Simulation summary

Within r2SCAN, an O atom (bonded to 3 In and 1 Zn; 3.84 Å from the defect) at interstitial H (charge +1; as a hydroxyl; nearest metals Ga at 2.3 Å, Ga at 2.7 Å, In at 2.8 Å, Zn at 2.9 Å and In at 3.0 Å) in melt-quenched amorphous InGaZnO4 (quench rate 3 K/ps) (remark: such values missed their lab check; a learned potential made the glass; includes a lasting rearrangement of the glass; the sign means little, as η is near 1) is found to have an oxygen-17 quadrupolar coupling C_Q of -1.45 MHz and an asymmetry parameter of the nuclear quadrupole interaction of 0.98.